When a slab cut parallel to the (0001) plane of Mg3 Sc3 Y1 (thickness: approx. 13 Å, indexing: ordered cell) is calculated with DFT (PBEsol), the density of states within about 0.2 eV of the Fermi energy is 1.718 states/eV per atom.
When the (110) Hf1 N1 Zr4 surface (P-1, triclinic) (11.1 Å slab) is calculated with DFT (PBEsol), the density of states within about 0.2 eV of the Fermi energy is 0.997 states/eV per atom.
We ran DSH on Zr substituting for V in CsVN2 (Fd-3m) (1 in 8) and found that its calculated largest eigenvalue gap in the neighborhood of the Fermi level is 0.668 eV and its largest atomic spin magnetic moment is 0.141 μ_B.
When the (10-10) La1 Ni1 P2 Sc1 surface (P6_3mc, hexagonal) (3.5 Å slab) is calculated with MACE-MPA-0 (machine-learned potential), the surface energy per unit area is 1.3 J m-2.